BaSc2Os [#129] was studied in DFT-r2SCAN, where its net magnetization equals 0.00 μB per atom.

Ba4Ti6HO13 [#139] was studied in DFT-r2SCAN, where its net magnetization equals 0.00 μB per atom.